First-principles data

We ran r2SCAN+rVV10 on WS2 [Pnnm] and found that its shear modulus is 102 GPa and its Young's modulus is 223 GPa. Experimentally, WS2 (P63/mmc) has a Young's modulus of 302.4 GPa (monolayer).